According to PBEsol + Boltzmann transport with a constant mean free path, Ti2Ni-type RhHf2 (after r2SCAN structural relaxation) (remark: the same calculation in r2SCAN missed its lab check; the mean Hall coefficient's sign depends on the scattering that is assumed; may not be converged) has an ordinary weak-field Hall coefficient at 295 K (negative if electron-like) of -0.109 ×10⁻¹⁰ m³/C. At the PBEsol ΔSCF on HSE06 geometries level, a C atom (bonded to 4 Si at 1.88 to 1.89 Å; 6.1 Å into the 3C-SiC from the interface) in a stack of SiO2 on 3C-SiC(001) (remark: atoms' shifts narrowly missed their lab check; one small model of the interface) shows a core-level C 1s binding-energy shift (relative to the mean line inside the 3C-SiC) of 0.00 eV, an initial-state part of the C 1s shift (relative to the mean line inside the 3C-SiC) of 0.00 eV and a final-state (screening) part of the C 1s shift (relative to the mean line inside the 3C-SiC) of 0.00 eV.